PBEsol gives chalcopyrite CdSiP<sub>2</sub> (uniaxial strain ε = +1.2% along [110]) (remark: doubtful) a static ε<sub>r</sub> of 13.5. PBEsol gives tetragonal PtBa<sub>2</sub>H<sub>4</sub> in I4/mmm (lattice fixed to that of Sr<sub>2</sub>PtH<sub>4</sub>) a static ε<sub>r</sub> of 13.2.